Crystal; System; Method; Remark; Estimated outward kinetic energy E_k retained by the molybdenum atom after ejection by a recoil of 22.43 eV [eV]; Estimated outward kinetic energy E_k retained by the molybdenum atom after ejection by a recoil of 24.47 eV [eV]
O-doped ML MoS2, 0.7 nm⁻² of O on S sites; recoil ejection of Mo from the surface, outward normal kick, Mo site with 5 Mo-S and 1 Mo-O bonds to the surface, 1.63 Å down from the uppermost atom, 1.40 nm² surface cell at 0 K; r2SCAN molecular dynamics; not checked against measurements; 1.40; 3.87